DFT results

GGA-PBEsol predicts that wurtzite MgO has an average electron effective mass of 0.34 m_e.
MS0 gives NiAs-type BaO (P63/mmc) an average electron effective mass of 0.56 m_e. In experiments on BaO (phase not stated), the electron mass is 0.86 m_e (500 to 700 K, polaron, Hall mobility).
r²SCAN predicts that MgTlAlTe4 (I-4, No. 82) has an average electron effective mass of 0.35 m_e.
r2SCAN+rVV10 gives C10H10Au2Cl2N2S2 (P-1, No. 2) (remark: doubtful) an average electron effective mass of 3.74 m_e.
HSE06+D3 gives WSe2 (P-6m2, No. 187) an average electron effective mass of 0.48 m_e.
r2SCAN+D3(BJ)-ATM predicts that SiCl2F3I (Cmce, No. 64) (at p = 0.5 GPa) has an average electron effective mass of 1.66 m_e.
mBJ predicts that SrCaPb (Pnma) (+3.6% shear strain between [010] and [001]) has an average electron effective mass of 0.28 m_e.
GGA-PBEsol gives Ag2SiO3 (P2_12_12_1, No. 19) (+1.6% strain along the [010] axis, no transverse cell relaxation) an average electron effective mass of 0.57 m_e.
r²SCAN predicts that an ultrathin sheet of Sb4SSeTe4 (uniaxial ε = +1% along the shortest lattice translation) has an average electron effective mass of 0.13 m_e.
GGA-PBEsol predicts that BaSrBi4O12 (C2/m, No. 12) ((001) biaxial strain, ε = +1.6%) has an average electron effective mass of 0.41 m_e.
GLLB-SC predicts that Ga4SiC4 (P6_3mc, No. 186) ((0001) biaxial strain, ε = +0.75%) has an average electron effective mass of 0.28 m_e.
SCAN predicts that ZnTlN3O6 (R3, No. 146) (at the lattice parameters of CdTlN3O6) (remark: doubtful) has an average electron effective mass of 3.90 m_e.